Crystal & Symmetry & Case & Theory & Result \\
\hline
tetragonal Ni1 Rh1 Ta4 & I422, No. 97 & - & r2SCAN & atomic volume 16.2 Å3/atom \\
hexagonal Bi2 Fe1 Nb6 & P6̄2m, No. 189 & -1.5% biaxial strain in the (11-20) plane & LDA & density of states within about 0.2 eV of the Fermi energy 0.783 states/eV per atom \\
Ba2IrO4 & I4/mmm & - & r2SCAN+D3(BJ) & atomic volume 15.2 Å3/atom \\
Ca4Zr3O10 & I4/mmm & - & HSE06 & calculated band gap 4.68 eV \\